Calculated properties

Compound; Symmetry; Method; net spin moment [μ_B/atom]
monoclinic CaCrF5; P2_1/c; r2SCAN+U; 0.43
hexagonal YFeCo; P-6m2; DFT-r2SCAN; 0.00
tetragonal ScCoSn4; I4/mcm; DFT-r2SCAN; 0.00
rhombohedral Gd6MoO12; R-3; DFT-r2SCAN; 0.00
CuZnF4; C2/c; DFT-r2SCAN; 0.00
Y8Pt; P-62m; DFT-r2SCAN; 0.12
V3Ir3Pt2; Immm; DFT-r2SCAN; 0.00
Pb2MnI6; P-31m; r2SCAN+U+rVV10; 0.00
monoclinic CeYAc2O6; P2_1/c; r2SCAN+U; 0.10
orthorhombic V3Mn; Cmcm; DFT-r2SCAN; 0.00
monoclinic NaAg2NiF6; P2_1/c; r2SCAN+U; 0.30
monoclinic NiRh; C2/m; DFT-r2SCAN; 0.83
V4C2As; Pnma; DFT-r2SCAN; 0.00
tetragonal EuHBr (europium hydride bromide); P4/nmm; DFT-r2SCAN; 2.33
hexagonal CoNb3Se6; P6_322; DFT-r2SCAN; 0.00
monoclinic MnSb4; C2/m; r2SCAN+rVV10; 0.00
hexagonal Hf2MnAl3; P6_3/mmc; DFT-r2SCAN; 0.00
PbEu2S3; P-3m1; r2SCAN+rVV10; 2.33
tetragonal ScTiSb; I4/mmm; DFT-r2SCAN; 0.00
monoclinic LiCd4F10; C2/m; DFT-r2SCAN; 0.07
orthorhombic Ni5Ge; Cmmm; DFT-r2SCAN; 0.35
Gd2YMg3RhIr2; Amm2; DFT-r2SCAN; 0.00
monoclinic NaTlRuBr6; C2; r2SCAN+rVV10; 0.00
orthorhombic LiSrLa3MnO8; Amm2; r2SCAN+U; 0.00
tetragonal Ni2RhZn; I4/mmm; DFT-r2SCAN; 0.37
hexagonal V4AuC2Sb; P-6m2; DFT-r2SCAN; 0.07
Fe5Ga2Si; I4/mmm; DFT-r2SCAN; 0.00
monoclinic K3NpO4(OH)2·2H2O; P2_1/c; DFT-r2SCAN; 0.00
monoclinic La5Co; C2/m; DFT-r2SCAN; 0.00
rhombohedral KLi2CeI6; R3; r2SCAN+U; 0.10
monoclinic BaInAmO4; P2_1/c; DFT-r2SCAN; 0.86
Y5AlBi2; Pbam; r2SCAN+rVV10; 0.30